Calculated properties

monoclinic MgZrTa2O8 (P2), fluorine substitutional on oxygen (F_{O}) (site 2 of 4), site fraction 1/16 | optB88-vdW | net magnetic moment of the simulation cell (spin only) 1 Bohr magnetons | max. atomic spin moment ms 0.429 Bohr magnetons
RuCuAl (F-43m), Fe substituting for Ru, 1 in 8 | GGA-PBEsol (remark: doubtful: the moment doesn't fit the electron count, so bands are partly filled on this k-mesh) | net magnetic moment of the simulation cell (spin only) 3.037 Bohr magnetons | max. atomic spin moment ms 2.644 Bohr magnetons
cubic barium iron tantalate (Fm-3m), manganese substitutional on iron (Mn_{Fe}), site fraction 1/4 | r²SCAN (remark: not the ground state) | net magnetic moment of the simulation cell (spin only) 18.93 Bohr magnetons | max. atomic spin moment ms 4.087 Bohr magnetons
HfVO4 (C2/m), P substituting for O (site 1 of 4), 1 in 24 | r²SCAN | net magnetic moment of the simulation cell (spin only) 5 Bohr magnetons | max. atomic spin moment ms 0.803 Bohr magnetons
Zn3S2Se (P3m1), Bi substituting for Se, 1 in 4 | GGA-PBEsol (remark: doubtful: the moment doesn't fit the electron count, so bands are partly filled on this k-mesh) | net magnetic moment of the simulation cell (spin only) 0.556 Bohr magnetons | max. atomic spin moment ms 0.120 Bohr magnetons
chalcopyrite CuBS2, molybdenum substitutional on copper (Mo_{Cu}), site fraction 1/10 | r2SCAN+D3(BJ) | net magnetic moment of the simulation cell (spin only) 1 Bohr magnetons | max. atomic spin moment ms 0.428 Bohr magnetons
MgMoF6 (P-31c), V substituting for Mo, 1 in 6 | r²SCAN (remark: doubtful: two programs disagree under PBEsol) | net magnetic moment of the simulation cell (spin only) 11 Bohr magnetons
cubic Co2FeAl (Fm-3m), cadmium substitutional on aluminum (Cd_{Al}), site fraction 1/8 | r2SCAN+rVV10 (remark: doubtful) | net magnetic moment of the simulation cell (spin only) 40.91 Bohr magnetons
tetragonal ordered Mg0.125Cd0.75Zn0.125Se (P-42m), neutral cadmium vacancy (V_{Cd}) (site 2 of 3), simulation box of 32 atoms | r2SCAN+D4 (remark: doubtful: the moment doesn't fit the electron count, so bands are partly filled on this k-mesh) | net magnetic moment of the simulation cell (spin only) 1.422 Bohr magnetons | max. atomic spin moment ms 0.203 Bohr magnetons
MgBeSe2 (Cm), As substituting for Se (next to 1 Be), 1 in 24 | GGA-PBEsol | net magnetic moment of the simulation cell (spin only) 1 Bohr magnetons | max. atomic spin moment ms 0.262 Bohr magnetons
gamma-tellurium dioxide, hydrogen substitutional on oxygen (H_{O}) (next to 1 Te), site fraction 1/16 | r²SCAN | net magnetic moment of the simulation cell (spin only) 0.999 Bohr magnetons | max. atomic spin moment ms 0.285 Bohr magnetons
hcp Co (P63/mmc), Al substituting for Co, 1 in 36 | r2SCAN+rVV10 (remark: doubtful) | net magnetic moment of the simulation cell (spin only) 59.71 Bohr magnetons
monoclinic ordered Cd0.8Zn0.2Se0.2Te0.8 (Cm), neutral cadmium vacancy (V_{Cd}) (site 3 of 4), simulation box of 30 atoms | GGA-PBEsol (remark: doubtful) | net magnetic moment of the simulation cell (spin only) 0.437 Bohr magnetons | max. atomic spin moment ms 0.043 Bohr magnetons
antifluorite magnesium germanide (Fm-3m), phosphorus substitutional on magnesium (P_{Mg}), site fraction 1/16 | r2SCAN+rVV10 (remark: doubtful) | net magnetic moment of the simulation cell (spin only) 0.315 Bohr magnetons | max. atomic spin moment ms 0.108 Bohr magnetons
half-Heusler TaCoSn (F-43m), Hf substituting for Ta, 1 in 8 | SOGGA (remark: doubtful) | net magnetic moment of the simulation cell (spin only) 0.495 Bohr magnetons | max. atomic spin moment ms 0.050 Bohr magnetons
trigonal In3Al3As5Sb (P3m1), neutral arsenic vacancy (V_{As}) (site 3 of 5), simulation box of 36 atoms | GGA-PBEsol (remark: doubtful: the moment doesn't fit the electron count, so bands are partly filled on this k-mesh) | net magnetic moment of the simulation cell (spin only) 0.810 Bohr magnetons | max. atomic spin moment ms 0.078 Bohr magnetons
Ca2MnI6, Cu substituting for Mn in a sheet, 1 in 4 | LDA | net magnetic moment of the simulation cell (spin only) 16 Bohr magnetons | max. atomic spin moment ms 4.758 Bohr magnetons
orthorhombic ordered Cd0.125Zn0.875O (Amm2), nickel substitutional on zinc (Ni_{Zn}) (site 1 of 4), site fraction 1/14 | GGA-PBEsol | net magnetic moment of the simulation cell (spin only) 2.031 Bohr magnetons | max. atomic spin moment ms 1.504 Bohr magnetons
tetragonal zirconium oxysulfide, neutral zirconium vacancy (V_{Zr}), simulation box of 24 atoms | BLYP (remark: doubtful: the moment doesn't fit the electron count, so bands are partly filled on this k-mesh) | net magnetic moment of the simulation cell (spin only) 0.673 Bohr magnetons | max. atomic spin moment ms 0.088 Bohr magnetons
tetragonal magnesium acetylide (P4_2/mnm), gold substitutional on magnesium (Au_{Mg}), x_Au = 6.25% | LAK | net magnetic moment of the simulation cell (spin only) 1 Bohr magnetons | max. atomic spin moment ms 0.460 Bohr magnetons
stannite-type copper zinc germanium selenide, chromium substitutional on germanium (Cr_{Ge}), site fraction 1/4 | GGA-PBEsol | net magnetic moment of the simulation cell (spin only) 1.991 Bohr magnetons | max. atomic spin moment ms 2.269 Bohr magnetons
spinel Mg2VO4, niobium substitutional on vanadium (Nb_{V}), site fraction 1/4 | HSE | net magnetic moment of the simulation cell (spin only) 4 Bohr magnetons | max. atomic spin moment ms 1.361 Bohr magnetons
SiN2 (Pa-3), Ag substituting for Si, 1 in 16 | GGA-PBEsol | net magnetic moment of the simulation cell (spin only) 1 Bohr magnetons | max. atomic spin moment ms 0.305 Bohr magnetons
monoclinic Zr2TiGeO8 (P2), aluminum substitutional on germanium (Al_{Ge}), site fraction 1/4 | GGA-PBEsol | net magnetic moment of the simulation cell (spin only) 0.999 Bohr magnetons | max. atomic spin moment ms 0.078 Bohr magnetons
CaGe2O5 (Pbam), Fe substituting for Ge (6-fold site), 1 in 8 | HSE (remark: doubtful: the run may have ended in a false, metastable or unconverged electronic or spin state) | net magnetic moment of the simulation cell (spin only) 2 Bohr magnetons | max. atomic spin moment ms 1.999 Bohr magnetons
monoclinic Y2SiMoO8 (C2), neutral molybdenum-on-yttrium antisite (Mo_{Y}) (site 1 of 2), simulation box of 24 atoms | PBEsol+SOC | net magnetic moment of the simulation cell (spin only) 2.99 Bohr magnetons | max. atomic spin moment ms 2.109 Bohr magnetons | largest absolute orbital contribution to an atom's magnetic moment 0.085 Bohr magnetons
post-perovskite MgGeO3 (Cmcm), Ni substituting for Mg, 1 in 6 | GGA-PBEsol | net magnetic moment of the simulation cell (spin only) 2 Bohr magnetons | max. atomic spin moment ms 1.507 Bohr magnetons
rhombohedral barium stannate (R-3), neutral barium vacancy (V_{Ba}), simulation box of 40 atoms | LDA | net magnetic moment of the simulation cell (spin only) 2 Bohr magnetons | max. atomic spin moment ms 0.219 Bohr magnetons
In3GaAs4 (Pm), neutral As interstitial, 32-atom cell | LDA | net magnetic moment of the simulation cell (spin only) 0.916 Bohr magnetons | max. atomic spin moment ms 0.399 Bohr magnetons
ZnBr2 (P42/nmc), Bi substituting for Zn, 1 in 8 | r2SCAN+D3(BJ) | net magnetic moment of the simulation cell (spin only) 1 Bohr magnetons | max. atomic spin moment ms 0.428 Bohr magnetons
rhombohedral Sr2CuO2At (R-3m), nickel substitutional on copper (Ni_{Cu}), site fraction 1/4 | LDA | net magnetic moment of the simulation cell (spin only) 1 Bohr magnetons | max. atomic spin moment ms 0.793 Bohr magnetons
monoclinic Sr2VN3 (C2/c), tin substitutional on vanadium (Sn_{V}), site fraction 1/4 | GGA-PBEsol | net magnetic moment of the simulation cell (spin only) 0.987 Bohr magnetons | max. atomic spin moment ms 0.144 Bohr magnetons